Simulation summary

Task: estimate the GGA-PBEsol result for ScNbMnCo in P4mm, #99.
Answer: mean Fermi velocity 2.870 10⁵ m/s

Q: What does SCAN give for TiPt2Pd in P4mm (on the lattice of TiCo2Pd)?
A: The mean Fermi velocity is 4.365 10⁵ m/s and the spin polarisation near the Fermi level is 17.08 %.

Q: What does r²SCAN give for L10 CoFe (at 7.5 gigapascals) (remark: doubtful)?
A: The mean Fermi velocity is 5.736 10⁵ m/s.

Task: estimate the GGA-PBEsol result for ordered Si0.5Ge0.5 in P2/c, #13 (remark: doubtful).
Answer: mean Fermi velocity 10.89 10⁵ m/s